{"compound": "orthorhombic Fe8MnPdPt2", "space_group": "Amm2", "system": "sheared by +6.75% between the [001] and [010] axes", "method": "DFT (PBEsol)", "remark": "not the ground state", "calculated VBM–CBM gap [eV]": 0.00}
{"compound": "YHfFe2CGe2", "space_group": "Cm", "method": "PET-OMat-S (machine-learned potential)", "atomic volume [Å3/atom]": 15.1}
{"compound": "hexagonal Sb4Zr5", "space_group": "P63/mcm", "method": "rSCAN", "density of electronic states g(E) within roughly 0.4 eV on either side of the Fermi level [states/eV per atom]": 0.568}
{"compound": "orthorhombic Bi9Cd4Sr9", "space_group": "Pbam", "method": "HISS", "calculated VBM–CBM gap [eV]": 0.00}
{"compound": "CaTcF6", "space_group": "P312", "method": "DFT (r2SCAN)", "remark": "doubtful: the average over energy may be far from the value at the Fermi level itself, and can even change the other way", "density of electronic states g(E) within roughly 0.2 eV on either side of the Fermi level [states/eV per atom]": 2.021}
{"compound": "NbCo6Si5", "space_group": "Cmmm", "system": "at 6 GPa", "method": "DFT (PBEsol)", "atomic volume [Å3/atom]": 10.8}
{"compound": "trigonal Br2GeLu2", "space_group": "P-3m1", "method": "PET-OMAD-S+D3(BJ) (machine-learned potential)", "enthalpy of formation [eV/atom]": -1.46}
{"compound": "Sn2WMoSe8", "space_group": "P3m1", "system": "on the lattice of Sn2WMoS8", "method": "hybrid DFT (HSE06)", "calculated VBM–CBM gap [eV]": 0.00}
{"compound": "trigonal Ga2Mg2S2Se3", "space_group": "P-3m1", "method": "HSE12", "calculated VBM–CBM gap [eV]": 2.01}
{"compound": "tetragonal Cu3Nb2", "space_group": "P4/nmm", "method": "DFT (PBEsol)", "remark": "doubtful", "R at 589 nm [%]": 57.27, "index of refraction at 589 nm": 2.778, "Im(ñ) at 589 nm": 3.425}
{"compound": "triclinic Al3AuO6", "space_group": "P-1", "system": "at 2 GPa", "method": "SCAN+rVV10", "calculated VBM–CBM gap [eV]": 2.18}
{"compound": "cubic Cl6NbRb2", "space_group": "Fm-3m", "method": "rSCAN", "atomic volume [Å3/atom]": 27.7}